Formula	Space group	Theory	States at the Fermi level [per eV per atom]
monoclinic Ag1 Ge1 Y2	P2$_{1}$/m, no. 11	r2SCAN	0.55
tetragonal Co1 Sc4 Zr1	P4/mmm, no. 123	r2SCAN	1.00
hexagonal In1 S6 Ta3	P6$_{3}$/mcm, no. 193	r2SCAN	0.42
cubic Mn1 Sb3	Im-3, no. 204	r²SCAN+rVV10	0.41
rhombohedral Br12 Ce7 Ir1	R-3, no. 148	r²SCAN+U	0.51
rhombohedral C1 S4 Sc8	R-3m, no. 166	r2SCAN	0.43
Sc3Ag3Au2	P-62m	r2SCAN	0.54
tetragonal Ca2 Ge4 Pt3 Zn1	P-4m2, no. 115	r2SCAN	0.39
orthorhombic Mo5 Nb6 Pt1	Immm, no. 71	r2SCAN	0.47
Pt2ZnAl	P4/mmm	r2SCAN	0.21
hexagonal Fe12 Lu2 P7	P-6, no. 174	r2SCAN	0.52
hexagonal Ru1 Si1 Zn2	P6$_{3}$/mmc, no. 194	r2SCAN	0.37
rhombohedral Pt1 Y2 Zn16	R3m, no. 160	r2SCAN	0.32
monoclinic Mg1 N1 Sc3	P2$_{1}$/m, no. 11	r2SCAN	0.59
CeAg2UO2Se2	P4mm	r2SCAN	0.24
tetragonal Cu1 Pd6 Zr1	P4/mmm, no. 123	r2SCAN	0.65
NaZn4Sb3	P63/mmc	r2SCAN	0.041
orthorhombic Ge1 Pt1 Sm1	Pnma, no. 62	r2SCAN	0.46
tetragonal Co1 Hf4 Pt1	I422, no. 97	r2SCAN	0.75
orthorhombic Mo3 V1 W2	Cmmm, no. 65	r2SCAN	0.45
V2CoPtH	P4/mmm	r2SCAN	0.46
monoclinic Al1 Cu1 La1 Ni3	P2/m, no. 10	r2SCAN	0.70
rhombohedral Ni1 Ru2 Y4	R-3m, no. 166	r2SCAN	0.47
orthorhombic B1 C2 Nb4	Cmcm, no. 63	r2SCAN	0.34